A manganese–cadmium defect pair (Mn_Ga–Cd_Ga) in GaN (gallium nitride) (charge +1, spin 1, about Cs symmetry, nucleus: Ga with 4 N at 1.93 to 2.04 Å, 3.18 Å from the atom with the most spin) was studied in r²SCAN on HSE06 geometries (remark: the isotropic part lacks core polarization; in a test radical the isotropic part was over 25% off the all-electron value), where its Fermi contact term for ⁶⁹Ga equals 26.1 MHz and its Ga-69 dipolar hyperfine constant A_dip (A∥ = A_iso + 2A_dip) equals 1.66 MHz.